Calculated properties

compound; system; method; remark; O 1s binding energy (referenced to the vacuum level of the adsorbate-free surface, calibrated to one measured line) [eV]; O 1s relative binding energy (substrate line set to zero) [eV]
non-crystalline SiO2 carrying 4.1 OH per nm² of surface; "surface O atom (bonded to Si, and to Si of the adsorbate; accepting an H bond from O; 0.4 Å below the adsorbate-free surface's top heavy atom) beside the adsorbed product of the step O-SiPh(OMe)2* + H2O → O-SiPh(OH)(OMe)* + MeOH (earlier: SiPh(OMe)3 binds at O-H and loses OMe as MeOH), coverage 0.69 × 10¹⁴ cm⁻²"; PBEsol ΔSCF on r2SCAN+rVV10 geometries; "its lab check passed, but had no case like this; one small patch, and a learned potential made the glass; the surface is metastable, as it has a lower form; the product may have lower forms"; 538.33; 0.17